At the HSE06 hybrid DFT level, the (010) ordered Cd<sub>0.4</sub>Zn<sub>0.6</sub>S surface [Cm] (film thickness 3.9 Å) shows a surface energy of 0.3 J/m².
According to HSE06 hybrid DFT, the (110) surface of IrNi5Zn4 [P4/mmm] (3.7 Å film) (remark: doubtful: it includes the strain energy of another functional's geometry) has a surface energy of 1.8 J/m².
According to GGA-PBEsol, the (101) Al<sub>5</sub>RhRu<sub>4</sub> surface [P4/mmm] (film thickness 8.7 Å) has a surface energy of 2.9 J/m².
According to PET-MAD-S 1.6 (machine-learned potential), the (11-20) CuMgS<sub>2</sub> surface [P3m1] (film thickness 3.8 Å) has a surface energy of 0.4 J/m².
According to r2SCAN meta-GGA, the (001) surface of Ru2Rh3Pt4 [C2/m] (11.6 Å film) has a surface energy of 2.1 J/m².
At the DFT-LDA level, the (100) AsBe<sub>2</sub>PSr surface [I4mm] (film thickness 7.4 Å) (remark: doubtful: it includes the strain energy of another functional's geometry) shows a surface energy of 0.8 J/m².
At the GGA-PBEsol level, the (10-10) surface of YPtNi [P-62m] (11.7 Å film) shows a surface energy of 1.8 J/m².
At the MACE-MPA-0 (machine-learned potential) level, the (110) Al<sub>3</sub>Co<sub>2</sub>Pt surface [P4/mmm] (film thickness 7.9 Å) shows a surface energy of 1.6 J/m².
At the HSE06 hybrid DFT level, the (100) surface of Ti2TaNb3 [P-1] (10.4 Å film) (remark: doubtful: it includes the strain energy of another functional's geometry) shows a surface energy of 2.5 J/m².
At the AM05 level, the (001) surface of LaNiCu2 [P-1] (12.0 Å film) (remark: doubtful: it includes the strain energy of another functional's geometry) shows a surface energy of 1.5 J/m².
At the DFT-LDA level, the (001) Cu<sub>4</sub>Y surface [I4/mmm] (film thickness 4.4 Å) (remark: doubtful: it includes the strain energy of another functional's geometry) shows a surface energy of 1.4 J/m².
At the GGA-PBEsol level, the (010) AlIn<sub>3</sub>N<sub>3</sub>P surface [Cm] (film thickness 7.1 Å) shows a surface energy of 1.1 J/m².
At the HSE06 hybrid DFT level, the (100) surface of CuZrP2 [P4/nmm] (3.6 Å film) (remark: doubtful: it includes the strain energy of another functional's geometry) shows a surface energy of 1.4 J/m².
At the MACE-MPA-0 (machine-learned potential) level, the (110) Pd<sub>2</sub>TiZn<sub>3</sub> surface [P4mm] (film thickness 9.0 Å) shows a surface energy of 1.1 J/m².
According to r2SCAN meta-GGA, the (110) AsCs<sub>2</sub>F<sub>6</sub>Rb surface [Fm-3m] (film thickness 6.6 Å) has a surface energy of 0.1 J/m².
According to GGA-PBEsol, the (110) Nb<sub>2</sub>Ru<sub>5</sub>Ti<sub>3</sub> surface [P2/m] (film thickness 8.4 Å) has a surface energy of 2.9 J/m².
At the r2SCAN meta-GGA level, the (11-20) surface of SrCrF6 [R-3m] (7.1 Å film) (remark: doubtful: the reference from which the result counts may be unsound) shows a surface energy of 0.1 J/m².
According to SevenNet-l3i5 (machine-learned potential), the (100) As<sub>2</sub>LaZn surface [P4/nmm] (film thickness 4.1 Å) has a surface energy of 0.6 J/m².
According to PET-OMAD-S (machine-learned potential), the (100) CaIn<sub>2</sub>Pd<sub>4</sub> surface [P4<sub>2</sub>/mnm] (film thickness 11.7 Å) has a surface energy of 1.1 J/m².
According to GGA-PBEsol, the (10-11) As<sub>2</sub>O<sub>6</sub>Ra surface [P-31m] (film thickness 10.4 Å) (remark: doubtful: the cell isn't fully relaxed) has a surface energy of 0.6 J/m².
According to r2SCAN meta-GGA, the (100) BCaNRu surface [P4/nmm] (film thickness 3.6 Å) has a surface energy of 1.8 J/m².
According to SevenNet-l3i5 (machine-learned potential), the (110) CuIrTi<sub>4</sub> surface [P4/mmm] (film thickness 8.5 Å) has a surface energy of 1.5 J/m².
According to DFT-LDA, the (110) CrIrTiZn surface [F-43m] (film thickness 4.3 Å) (remark: doubtful: it includes the strain energy of another functional's geometry) has a surface energy of 2.4 J/m².
According to BEEF-vdW, the (100) surface of BaPtGe3 [I4mm] (9.1 Å film) (remark: doubtful: it includes the strain energy of another functional's geometry) has a surface energy of 0.7 J/m².
At the DFT-LDA level, the (001) OPb surface [P2<sub>1</sub>2<sub>1</sub>2<sub>1</sub>] (film thickness 13.0 Å) (remark: doubtful: it includes the strain energy of another functional's geometry) shows a surface energy of 0.3 J/m².
According to HSE06 hybrid DFT, the (100) ramsdellite O<sub>2</sub>Ti surface [Pnma] (film thickness 18.8 Å) (remark: doubtful: it includes the strain energy of another functional's geometry) has a surface energy of 0.5 J/m². Measurements on O2Ti (rutile, P42/mnm) find a mean surface energy of 2.2 J/m² (anhydrous surface).
At the DFT-LDA level, the (100) surface of BaPd2InGe [P4/nmm] (9.0 Å film) (remark: doubtful: it includes the strain energy of another functional's geometry) shows a surface energy of 1.0 J/m².
According to GGA-PBEsol, the (10-10) Ag<sub>2</sub>AlY<sub>4</sub>Zn surface [R-3m] (film thickness 5.8 Å) has a surface energy of 1.3 J/m².
According to HSE06 hybrid DFT, the (100) CaGa<sub>2</sub>N<sub>4</sub>Si surface [I-42m] (film thickness 4.9 Å) has a surface energy of 2.1 J/m².
At the GGA-PBEsol level, the (001) surface of CaMgAuAl [C2/m] (22.7 Å film) shows a surface energy of 1.0 J/m².
According to GGA-PBEsol, the (010) AuGaZr surface [Pnma] (film thickness 8.0 Å) has a surface energy of 2.0 J/m².
At the DFT-LDA level, the (10-11) CrV<sub>4</sub> surface [R-3m] (film thickness 6.9 Å) (remark: doubtful: it includes the strain energy of another functional's geometry) shows a surface energy of 3.3 J/m².